Calculated properties

crystal & space group & functional & remark & formation enthalpy [eV per atom] \\
\hline
BiAgNa$_2$ & Cmcm & HSE06 & - & -0.4 \\
SnNi$_5$Sb & P4/mmm & HSE06 & - & -0.2 \\
RuCs$_2$ClBr$_5$ & I4mm & HSE06 & - & -1.3 \\
Au$_5$V & P2/m & r2SCAN & - & -0.1 \\
HgSiN2 & I-42d & PET-OMAD-S (machine-learned potential) & - & -0.4 \\
IrCr$_3$Zr$_2$ & R$\bar{3}$m & r2SCAN & - & -0.2 \\
LiHF & C2/m & r2SCAN & - & -2.1 \\
Bi$_2$AgBa$_2$Li & P$\bar{6}$m2 & PET-OMAD-S+D3(BJ) (machine-learned potential) & - & -0.8 \\
La6SbAs3Se2 & C2 & vdW-DF2 & - & -1.7 \\
Gd$_2$BaO$_3$ & C2/m & PBEsol & - & -2.9 \\
Ga$_5$ScN$_6$ & Cm & TM & doubtful: the cell isn't fully relaxed & -0.7 \\
Na$_2$K$_3$RbSb$_2$ & P3m1 & HSE06 & - & -0.5 \\
Ni$_2$Cu$_2$Ti & I4/mmm & r2SCAN+rVV10 & - & 0.0 \\
SrCrF6 & P312 & PBEsol & - & -3.0 \\
Zn$_4$YCa & F$\bar{4}$3m & TPSS & doubtful: it includes the strain energy of another functional's geometry & -0.3 \\
Ru$_3$Ti$_3$C$_2$N$_4$ & P3m1 & HSE06 & - & -0.6 \\